DFT results

Crystal & Space group & System & Theory & Q_Bader(Ti), q = +2 [e] & Q_Bader(Ti), q = 0 [e] & Q_Bader(Ti), q = -1 [e] & Q_Bader(Ti), q = -2 [e] \\
\hline
HZO (HfZrO4) & P21 & Ti dopant on a Hf site, atomically ordered alloy & r2SCAN & 2.34 & 2.36 & 2.06 & 1.74 \\